Within r²SCAN, the BCoMo (102) surface (space group Pnma) (no spin) is found to have an electron work function of 4.35 eV.
Within r²SCAN, the (0001) surface of Li4YAs2 (space group R-3m) is found to have an electron work function of 1.97 eV.
Within r²SCAN, the (31-2) surface of Y3Hf2N4 (space group C2/m) is found to have an electron work function of 2.76 eV.
the Ir₂Ni (001) surface (space group Immm) (no spin) was studied in r²SCAN, where its electron work function equals 4.90 eV.
Within r²SCAN, the In₄IrSr (001) surface (space group Pmma) is found to have an electron work function of 3.13 eV.
A (100)-oriented surface of HfSb₂ (hafnium diantimonide) (space group P4/nmm) was studied in r2SCAN+rVV10, where its electron work function equals 4.90 eV.
Within r²SCAN, the B₃Mo₅ (213) surface (space group I4/mcm) is found to have an electron work function of 4.44 eV.
the CoSc₂ (312) surface (space group I4/mcm) was studied in r²SCAN, where its electron work function equals 2.96 eV.
Within r²SCAN, the Nb₅Te₄ (210) surface (space group I4/m) is found to have an electron work function of 4.08 eV.
Within r²SCAN, the CaCu₁₀Zn₂ (012) surface (space group Fmmm) is found to have an electron work function of 4.13 eV.
the tetragonal tungsten disilicide (101) surface was studied in r²SCAN, where its electron work function equals 5.12 eV. As measured, WSi2 (I4/mmm) has a work function of 4.7 eV (300 K).
Within r²SCAN, the (023) surface of Pt5Ge (space group C2/m) is found to have an electron work function of 5.44 eV.